First-principles data

Calculations on Rb3Dy3TeS8 in R-3m with r²SCAN+rVV10 yield a first-neighbor distance r(Te–S) of 2.68 Å, a first-neighbor distance r(Dy–S) of 2.74 Å and a first-neighbor distance r(Rb–S) of 3.31 Å.